Simulation summary

optB88-vdW//rev-vdW-DF2 predicts that dissociation of adsorbed H₂O₂ into 2 OH* on Rh(111) precovered with 1.9 EtCp nm⁻² (simulation cell of 1.57 nm² in the surface plane) (remark: the same calculation in rev-vdW-DF2 missed its lab check on clean surfaces' barriers; the clean surface's cell may differ in width; the clean surface's value is doubtful; the top lies below the separated reactants or products) has an energy of the transition state less that on the clean surface, both relative to the gas of -0.13 eV.
HSE06 on r2SCAN geometries gives an O atom (neighbours Ga at 1.84 Å (which has 4 O), Ga at 1.87 Å (3 O), Zn at 1.94 Å (5 O); 3.18 Å from the defect) at an O vacancy holding one H (charge 0; as H on metal; the missing O was bonded to 1 Ga and 3 Zn; nearest metals Zn at 1.7 Å, Zn at 1.9 Å, Ga at 2.1 Å, Zn at 2.2 Å and In at 3.4 Å) in amorphous InGaZnO4 (remark: a learned potential made the glass; it may ionize in a larger cell; this form is never the stable one in HSE06) a net s spin on the atom (in its PAW sphere) of 0.005 electrons and a net p spin on the atom (in its PAW sphere) of 0.058 electrons.
HSE06 predicts that Cu₉Mg₂Y (P6₃/mmc, no. 194) (r2SCAN-relaxed structure) has a ballistic conductance per area (across the (0001) plane) of 0.680 ×10¹⁵ S/m², a ballistic conductance per area (across the (10-10) plane) of 0.444 ×10¹⁵ S/m², a ballistic conductance per area (across the (11-20) plane) of 0.458 ×10¹⁵ S/m² and a ballistic conductance per area (across the (10-11) plane) of 0.475 ×10¹⁵ S/m².
r2SCAN ΔSCF on r2SCAN+rVV10 geometries gives a Si atom (in C2H8NSi; bonded to 2 H and N, and to F of the surface) of reacted SiH3(NMe2) (split into C2H8FNSi (with F from the slab, with no bond to the surface) and H (on Si)) on Si(100)-(2×1), with one F on each dimer atom (coverage 0.85 per nm²) (remark: its lab check passed, but had no case like this; other products may be lower) a core-level Si 2p3/2 binding energy (from the vacuum level of the adsorbate-free surface, calibrated to one measured line) of 107.34 eV, a core-level Si 2p3/2 binding-energy shift (relative to the substrate's own line) of 1.80 eV, an initial-state part of the Si 2p3/2 shift (relative to the substrate's own line) of -0.49 eV and a final-state (screening) part of the Si 2p3/2 shift (relative to the substrate's own line) of 2.29 eV.
PBEsol gives the band of the O-H stretch of hydrogen-bonded OH bonded to two Al (the higher in wavenumber of 2 such; one mode per cell) at the reacting site before the step O-SiMe3* + ZnEt2 → O-ZnEt* + SiMe3Et (earlier: SiMe3(NMe2) binds at O-H and loses NMe2 as HNMe2) on α-Al₂O₃(0001) (hydroxylated, bridging OH: 15.3 nm⁻²) (lateral cell size 1.4 nm²) a mean length of the stretching bonds of 0.971 Å.
HSE06 (partly with r2SCAN force constants) + T-matrix and Boltzmann transport gives a substitutional lanthanum impurity at the carbon site in 4H-SiC (4H, h-site C, charge +2, 1 unpaired electron, La off-site, no free-carrier scattering, 1×10²⁰ cm⁻³, direction-averaged) (remark: the same calculation in r2SCAN missed its lab check on dopants that give free carriers; the defect's scattering is probably a little low; leaves out scattering by the defect's spin or reorientation; from a small supercell, whose images affect the defect strongly) a lattice thermal conductivity at 200 K of 166 W/(m K), a lattice thermal conductivity at 400 K of 96.1 W/(m K) and a lattice thermal conductivity at 600 K of 73.0 W/(m K).
r2SCAN gives substitutional Y on the Ru site in amorphous Ru₅₀Zr₅₀ (site average) (remark: not checked against measurements; a learned potential made the glass) a substitution energy (against bulk Y and bulk Ru) of 1.50 eV.
RPBE predicts that Cu diffusion along the coincidence interface of Ru(0001) with N-terminated wurtzite AlN(000-1) (domain-matched at 4:3 surface unit cells, 30° twist, AlN carrying strains of 0.5% and 0.5%) (remark: the same calculation in r2SCAN missed its lab check; an idealized interface) has an activation energy including any defect formation (along [2-1-10]) of 2.76 eV, an activation energy including any defect formation (along [01-10]) of 2.76 eV, an activation energy in the easiest direction minus the bulk's of -1.68 eV and an activation energy in the easiest direction minus the bulk's, plus the segregation energy of -2.32 eV.
HSE06-D3(BJ)//r2SCAN+rVV10 predicts that the reaction Zr(OH)2* + 2 F* → Zr vacancy + ZrF2(OH)2(g) at a top Zr atom (originally bonded to 6 F) on β-phase ZrF₄(100) (lateral cell area of 1.54 nm²) (remark: not checked against measurements) has a desorption energy of the etch product of 3.61 eV.
rev-vdW-DF2 gives atomic B on the TiN(100) surface (most favorable site, 1.4 B atoms nm⁻²) a vibrational frequency of B in the fixed host (lowest of three modes) of 200 cm⁻¹, a vibrational frequency of B in the fixed host (middle of three modes) of 204 cm⁻¹ and a vibrational frequency of B in the fixed host (highest of three modes) of 959 cm⁻¹.
optB88-vdW on rev-vdW-DF2 geometries predicts that an ordered monolayer of the carboxylic acid C7H5F9O2 (R-COOH → RCOO* + ½ H2, R = 1H,1H,2H,2H-perfluorohexyl) on clean Cu(100) (3.16 molecules/nm², 1 per cell) (remark: not checked against measurements; noisy by about 0.05 eV) has a work function of the uncoated surface of 4.87 eV.
r2SCAN-D4/SMD//B3LYP-D4 predicts that Si-Si oxidation in the Si(SiH₃)(OH)₂-SiH₃ silicon cluster model by H₂O₂(aq) (with 4 extra water molecules treated explicitly, 1 mol L⁻¹ etchant, oxidation via a multistep mechanism) (remark: this method missed its lab check; in ωB97M-V/SMD it lies below a neighboring minimum, so is no barrier from that side) has a Gibbs energy of the first transition state relative to the separated reactants (Si-O forms and H transfer, 25 °C) of 52.2 kJ/mol.
BEEF-vdW on rescaled rev-vdW-DF2 geometries gives interstitial H in the W(110) subsurface (H coverage 10.5 atoms/nm² (6 per cell), most weakly bound atom at its most stable site 2.15–4.3 Å below the surface, the rest staying adsorbed) (remark: the same calculation in rev-vdW-DF2 missed its lab check on pure metals) an energy relative to H on the surface of 1.63 eV.
HSE06 on r2SCAN geometries predicts that an O atom (neighbours Zn at 1.89 Å (which has 4 O), Zn at 1.91 Å (4 O), Ga at 2.15 Å (4 O), In at 2.44 Å (4 O); 3.12 Å from the defect) at an O vacancy holding one H (charge -1; as H on metal; the missing O was bonded to 1 In, 1 Ga and 2 Zn; nearest metals Zn at 1.9 Å, Zn at 2.0 Å, Ga at 2.0 Å, In at 2.2 Å and Zn at 2.8 Å) in amorphous In-Ga-Zn oxide (In:Ga:Zn = 1:3:6) (remark: such values missed their lab check; a learned potential made the glass; it may ionize in a larger cell; metals trap two of the electrons, and in HSE06 such forms are almost never as stable as charge +1) has a quadrupole coupling C_Q of ¹⁷O of 3.28 MHz and a field-gradient asymmetry η of 0.57.
optB88-vdW//rev-vdW-DF2 predicts that dissociation of adsorbed N₂H₄ into 2 adsorbed NH₂ on Pt(111) (remark: not checked against measurements) has a reaction energy (each species adsorbed separately) of -0.64 eV.
optB88-vdW//rev-vdW-DF2 gives the reaction Si3H8* → SiH3SiHSiH3* + H* on Si-terminated IrSi(011) (axes b < a < c) precovered with 4.4 PF3 per nm² (simulation cell of 1.57 nm² in the surface plane) (remark: the same calculation in rev-vdW-DF2 missed its lab check on clean surfaces' barriers; an adsorbate has partly split) a reverse activation barrier from the separately adsorbed products of 1.83 eV.
RPBE//r2SCAN+rVV10 predicts that the ligand transfer F* + SiHCl(CH3)2 → Cl* + SiHF(CH3)2, which hands Cl to a top In atom (originally bonded to 3 O and 3 F) on fluorinated In₂O₃(111) surface of the bixbyite phase at a F coverage of 3.4 nm⁻² (lateral cell area of 1.78 nm²) (remark: r2SCAN+rVV10 missed its lab check on barriers; the reagent may bind far more strongly at the surface's O) has an activation barrier (from the adsorbed state) of 1.05 eV and an overall barrier (largest rise from any state to a later one, desorption included) of 1.42 eV.
LAK with a full core hole on r2SCAN geometries predicts that an O atom (neighbours In at 2.00 Å (which has 5 O), In at 2.05 Å (5 O), In at 2.11 Å (6 O)) in amorphous indium gallium zinc oxide with an atomic ratio of In:Ga:Zn = 2:1:1 (undefected host, quenched structure no. 5, broadening width 1 eV, energies corrected to reproduce the experimental peak in ZnO) (remark: such values missed their lab check; a learned potential made the glass) has an onset of the O K-edge absorption (where the cross-section reaches 0.25 Mb) of 531.45 eV, a centroid of the O K-edge absorption (over 528 to 548 eV) of 538.41 eV, a peak energy of the O K-edge absorption (1st of 2 peaks) of 534.0 eV and a peak energy of the O K-edge absorption (2nd of 2 peaks) of 538.6 eV.
r2SCAN+rVV10 predicts that a free-standing Hf₀.₅Zr₀.₅O₂ slab (parent phase: tetragonal P42/nmc, orientation: (101), cation layers: 5) (cations ordered in alternating Hf and Zr planes, 2 H₂O added to each face of the 45 Å² surface cell, Miller indices for a 3.6 × 3.6 × 5.2 Å cell) (remark: not checked against measurements; it may have no barrier to the lower form; sensitive to the arrangement of H; only metastable) has a mean bond length of OH bound to 3 cations (at the face with the lower vacuum level) of 2.34 Å and a mean Bader charge of OH bound to 3 cations (at the face with the lower vacuum level) of -0.69 e.
r2SCAN molecular dynamics gives the recoil ejection of HfF from the surface of amorphous HfO2 with 6.7 OH per nm², then modified (OH replaced by F: 6.7 per nm²) (kick along the outward normal to the group HfF as a whole with ligands that it shared with its neighbours, which has 4 Hf-O, 2 Hf-F and 1 F-Hf bonds to the surface and whose Hf lies 3.49 Å below the highest atom, 1.19 nm² cell at 0 K) (remark: not checked against measurements; may be off, as the trajectory didn't conserve energy well; it probably has to squeeze past another atom; a learned potential made the glass; the threshold for a recoil of one of its atoms alone could be quite different) a threshold recoil energy (at which the Hf leaves as HfF3O) of 25.3 eV.
LAK with a full core hole on r2SCAN geometries predicts that an O atom (neighbours Ga at 1.82 Å (which has 4 O), Zn at 1.92 Å (4 O), Zn at 1.93 Å (4 O); 2.99 Å from the defect) at an O vacancy (charge 0; the missing O was bonded to 4 Zn; nearest metals Zn at 1.5 Å, Zn at 1.5 Å, Zn at 1.8 Å, Ga at 2.9 Å and Zn at 3.0 Å) in amorphous Ga-Zn oxide (Ga:Zn = 1:2) (1 eV broadening, energy scale calibrated to ZnO's measured peak) (remark: such values missed their lab check; a learned potential made the glass) has an onset of the O K-edge absorption (where the cross-section reaches 0.25 Mb) of 532.10 eV, a centroid of the O K-edge absorption (over 528 to 548 eV) of 538.56 eV, a peak energy of the O K-edge absorption (1st of 2 peaks) of 537.2 eV and a peak energy of the O K-edge absorption (2nd of 2 peaks) of 545.0 eV.
RPBE on rescaled PBEsol geometries gives the (597) surface of CoSi2 (fluorite structure, unreconstructed, terrace ending in a whole Si-Co-Si layer, vicinal to (111), lowest-energy edge termination in PBEsol at midway chemical potentials, whose least coordinated atom is Si with 5 neighbours, with 1 more Si atom per period than the crystal and its terraces would have) (remark: not checked against measurements) a work function of 4.88 eV.
collision-limit rate theory on ωB97M-V//ωB97X-D3(BJ) predicts that SnCl₂ + H₂O₂ → Sn(OOH)Cl + HCl (gas-phase protonolysis) (remark: this method missed its lab check on rates; no saddle was found, and the real rate may be far lower; a second search found a slower path, over a saddle) has a log10 of an upper bound on the rate constant in cm³ molecule⁻¹ s⁻¹ (100 °C, high-pressure limit) of -16.9, a log10 of an upper bound on the rate constant in cm³ molecule⁻¹ s⁻¹ (200 °C, high-pressure limit) of -15.5, a log10 of an upper bound on the rate constant in cm³ molecule⁻¹ s⁻¹ (300 °C, high-pressure limit) of -14.5 and a log10 of an upper bound on the rate constant in cm³ molecule⁻¹ s⁻¹ (400 °C, high-pressure limit) of -13.8.
r2SCAN gives a Zn atom (bonded to 5 O; 3.49 Å from the defect) at an O vacancy (charge 0; the missing O was bonded to 3 In and 1 Zn; nearest metals In at 1.9 Å, Zn at 1.9 Å, In at 2.1 Å, In at 3.2 Å and Zn at 3.5 Å) in amorphous indium gallium zinc oxide with an atomic ratio of In:Ga:Zn = 3:2:1 (remark: not checked against measurements; a learned potential made the glass; it may ionize in a larger cell; with the core hole its sign may differ) an initial-state Zn 1s binding-energy shift (relative to its element's mean in the defect-free film) of -0.10 eV and an initial-state Zn 1s binding-energy shift (relative to the same atom without the defect) of 0.06 eV.